Computed values

Q: What does GGA-PBEsol give for Bi2 O6 Sr1 Ti1 (R32, #155)?
A: The formation enthalpy is -1.91 eV/atom.

Task: estimate the MACE-MPA-0 (machine-learned potential) result for Li3GaO3 (R32).
Answer: formation enthalpy -1.75 eV/atom

Task: estimate the GGA-PBE result for Hg1 I4 Li2 (P-42m, #111).
Answer: formation enthalpy -0.96 eV/atom

Q: What does LDA give for Co1 Fe3 Pt8 (P2/m, #10) (remark: not the ground state)?
A: The formation enthalpy is -0.13 eV/atom.

Task: estimate the PET-OMAD-S (machine-learned potential) result for Hf1 S8 Sn1 Zr2 (C2/m, #12).
Answer: formation enthalpy -1.26 eV/atom

Q: What does GGA-PBE give for Al6 Nb1 Ta1 (P4/mmm, #123) (remark: doubtful: it includes the strain energy of another functional's geometry)?
A: The formation enthalpy is -0.37 eV/atom.

Task: estimate the GGA-PBE result for PdAs2O6 (P-31m) (remark: doubtful: it includes the strain energy of another functional's geometry).
Answer: formation enthalpy -0.82 eV/atom

Task: estimate the rSCAN result for Al4HfZrC5 (R3m) (remark: doubtful: it includes the strain energy of another functional's geometry).
Answer: formation enthalpy -0.60 eV/atom

Task: estimate the vdW-DF-cx result for Nb6CN2 (P312) (remark: doubtful: it includes the strain energy of another functional's geometry).
Answer: formation enthalpy -1.03 eV/atom

Task: estimate the GGA-PBE result for Cr2 In1 Sc6 (Immm, #71).
Answer: formation enthalpy 0.01 eV/atom

Q: What does r²SCAN give for Sc7InN8 (C2/m) (remark: doubtful: it includes the strain energy of another functional's geometry)?
A: The formation enthalpy is -1.90 eV/atom.

Q: What does GGA-PBEsol give for Co1 Ir1 Ni2 Si4 (Pm, #6)?
A: The formation enthalpy is -0.63 eV/atom.